Task: estimate the ωB97M-V//r2SCAN+rVV10 result for the etch step (*N)SiF3 + *Si-F → *N-*Si + SiF4(g), where the two that stay were already bonded before the step (SiF4 leaving, with a neighbour's F; once the site has reacted with 2 HF) on (0001)-oriented β-Si3N4 with a mixed surface termination of F (6.0 per nm²) and NH (6.0 per nm²) (surface area of 1.50 nm² per cell) (remark: r2SCAN+rVV10 missed its lab check on barriers; a higher saddle may lie on the way; the product is barely a minimum; the saddle covers only part of the step).
Answer: reverse barrier from the adsorbed products 0.01 eV

Q: What does rev-vdW-DF2//r2SCAN+rVV10 give for the etch step (*Si)2(*SiCl)SiCl + Br2(g) → (*Si)2SiBrCl + *SiBrCl (Br2 breaking the Si-Si dimer bond) on Cl/Si(100)-(2×1) with Cl-Si-Si-Cl dimers (simulation cell of 1.18 nm²) (remark: r2SCAN+rVV10 missed its lab check on barriers; a ligand bridges two atoms, which the equation doesn't show; a lower path may exist)?
A: The E_a (reverse) is 0.97 eV.

Task: estimate the HSE06-D3(BJ)//r2SCAN+rVV10 result for the reaction O-H* + Mo(NtBu)2(NMe2)2 → O-Mo(NtBu)2(NMe2)* + HNMe2 (first ligand exchange) on α-phase Al2O3(0001) surface after hydroxylation, with an areal density of bridging OH of 15.3 nm⁻² (A = 1.37 nm² per surface cell) (remark: r2SCAN+rVV10 missed its lab check on barriers; other bonds change too).
Answer: reverse barrier from the adsorbed products 0.40 eV

Q: What does RPBE//r2SCAN+rVV10 give for the etch step COF2(g) → COF (on 1 O and 1 Zn) + F (on 2 Zn) (COF2 breaking its C-F bond) on bare (10-10)-oriented wurtzite ZnO surface (simulation cell of 1.34 nm²) (remark: not checked against measurements; the path starts from an adduct; the saddle covers only a later part of the step; the saddle covers only part of the step)?
A: The E_a (reverse) is 1.34 eV.